Calculated properties

When the orthorhombic Ni2SnSb(010) surface [Pbcm, orthorhombic] (10.2 Å thick) is calculated with LDA, the near-Fermi-level density of states (DOS, window half-width ≈ 0.2 eV) is 0.609 states/eV per atom.
When tetragonal Sc2PdAg [P4/mmm, tetragonal] is calculated with vdW-DF3-opt2, the near-Fermi-level density of states (DOS, window half-width ≈ 0.2 eV) is 0.866 states/eV per atom and the avg. Fermi velocity vF is 4.413 10⁵ m/s.